Computed values

- RhCo3 in Pm-3m, Au(Rh) defect, 1-in-8 replacement: DFT (PBEsol) (remark: doubtful) total spin moment ms of the cell 44.75 Bohr magnetons
- Ba5GaSi2 in Fmmm, K(Ba) defect (13-fold site), 1-in-20 replacement: r2SCAN+SOC (remark: doubtful: it includes the strain energy of another functional's geometry) substitution energy 0.89 eV